Calculated properties

Formula & Case & Functional & Remark & Result \\
\hline
reaction Ru(cymene)(chd)* + O* → Ru(cyclo[C(CH(CH2)(CH3))CHCHC(CH3)CHCH])(chd)* + OH* on Ru(10-15) precovered with 5.9 O per nm² & 1.69 nm² cell, chd: 1,3-cyclohexadiene, cymene: p-cymene & harmonic transition-state theory on optB88-vdW//rev-vdW-DF2 & the same calculation in rev-vdW-DF2 missed its lab check on clean surfaces' barriers; the layer rearranges into a higher form than its reference, and a lower one may exist; an adsorbate's ring lies on the surface, and has nearly left its metal; an adsorbed state may be short-lived; it may split as it lands; the barrier may be far too high, as the path may not begin at the reactant's lowest pose; the search may have missed a lower arrangement of the layer; may be too fast, as any rise to the separated fragments isn't counted & lg(k$_{f}$/s⁻¹) at 200 °C, site-normalised, unit coverages -4.8; lg(k$_{f}$/s⁻¹) at 300 °C, site-normalised, unit coverages -1.8; lg(k$_{f}$/s⁻¹) at 400 °C, site-normalised, unit coverages 0.4 \\
fluorinated ($\bar{1}$11) surface of monoclinic HfO$_{2}$ with 18.3 F atoms per nm² & surface O atom (bonded to 2 Hf; 3.6 Å below the adsorbate-free surface's top heavy atom) beside intact adsorbed SiH(NMe2)3, 0.76 nm⁻² coverage & r2SCAN ΔSCF on r2SCAN+rVV10 geometries & its lab check passed, but had no case like this; the surface is metastable, as it has a lower form; a bond of the surface opens & O 1s BE (vs. E$_{vac}$ of the adsorbate-free surface, one-point calibration to experiment) 536.83 eV; O 1s binding energy shift relative to the substrate peak -1.01 eV; O 1s initial-state shift vs. the substrate line -0.88 eV; O 1s XPS shift due to final-state effects, measured from the substrate's own peak -0.13 eV \\